DFT results

Task: estimate the r2SCAN + SOC + Boltzmann transport with a constant relaxation time result for ZrVP (space group Pnma, no. 62) (structure optimized with r2SCAN, axes chosen so that c > a > b) (remark: the same calculation in r2SCAN missed its lab check on Hall coefficients for a constant mean free path; the mean Hall coefficient's sign depends on the scattering that is assumed).
Answer: ordinary Hall coefficient R_0 at 295 K in a weak field parallel to a (negative for electron-like carriers) 2.81 ×10⁻¹⁰ m³/C, ordinary R_H at 295 K (H ∥ b, low-field limit, negative if electron-like) -2.31 ×10⁻¹⁰ m³/C, ordinary weak-field Hall coefficient at 295 K with the field along the c axis (negative for electron-like carriers) -5.29 ×10⁻¹⁰ m³/C and directionally averaged low-field Hall coefficient R_0 at T = 295 K -1.60 ×10⁻¹⁰ m³/C

Q: What does r2SCAN + SOC + Boltzmann transport with a constant relaxation time give for FeB-type HfSi (crystal structure from r²SCAN, cell edges b, c, a in order of increasing length) (remark: the same calculation in r2SCAN missed its lab check on Hall coefficients for a constant mean free path)?
A: The ordinary Hall coefficient R_0 at 295 K in a weak field parallel to a (negative for electron-like carriers) is -34.9 ×10⁻¹⁰ m³/C, the ordinary R_H at 295 K (H ∥ b, low-field limit, negative if electron-like) is -39.6 ×10⁻¹⁰ m³/C, the ordinary weak-field Hall coefficient at 295 K with the field along the c axis (negative for electron-like carriers) is -11.0 ×10⁻¹⁰ m³/C and the directionally averaged low-field Hall coefficient R_0 at T = 295 K is -28.5 ×10⁻¹⁰ m³/C.